P6̄m2 WC (101̄0) grown on Fm3̄m AgCl (100)
functional: r²SCAN+rVV10
shortest distance across: 2.11 Å
interface dipole: -0.29 eV

Fm3̄m LaSb (100) grown on P6₃/mmc InGaO₃ (101̄2)
functional: r²SCAN+rVV10
shortest distance across: 2.23 Å
interface dipole: -1.67 eV

P4₂/mnm RuO₂ (100) grown on Fm3̄m HfO₂ (111)
functional: r²SCAN+rVV10
shortest distance across: 1.89 Å
interface dipole: 0.03 eV

Fm-3m Pt(100) on Fm-3m AgBr(100)
functional: r²SCAN+rVV10
shortest distance across: 2.83 Å
interface dipole: 0.33 eV

Pm-3m NiAl(110) on P-4m2 Si3Ge(112) [diamond structure (110)]
functional: r²SCAN+rVV10
shortest distance across: 2.24 Å
interface dipole: 0.16 eV

Cmcm CrB (111) grown on R3̄m NaTmS₂ (0001)
functional: r²SCAN+rVV10
shortest distance across: 2.62 Å
interface dipole: 1.89 eV

Fd3̄m SrPd₂ (111) grown on P6₃/mmc MoSe₂ (0001)
functional: r²SCAN+rVV10
shortest distance across: 2.72 Å
interface dipole: -1.52 eV

P6/mmm NbB₂ (101̄1) grown on I4̄2d AgGaTe₂ (110)
functional: r²SCAN+rVV10
shortest distance across: 2.10 Å
interface dipole: 0.09 eV

Cmcm ScSi (111) grown on P6₃mc CdSe (112̄0)
functional: r²SCAN+rVV10
shortest distance across: 2.58 Å
interface dipole: -0.46 eV

P6̄m2 TaN (101̄0) grown on R3c LiNbO₃ (112̄0)
functional: r²SCAN+rVV10
shortest distance across: 2.02 Å
interface dipole: 0.33 eV

Pm3̄n W (100) grown on R3̄m MgCN₂ (011̄2)
functional: r²SCAN+rVV10
shortest distance across: 2.19 Å
interface dipole: 2.21 eV

P6₃/mmc Ti₃Al (0001) grown on I4₁/amd BaCu₂O₂ (100)
functional: r²SCAN+rVV10
shortest distance across: 1.90 Å
interface dipole: 2.25 eV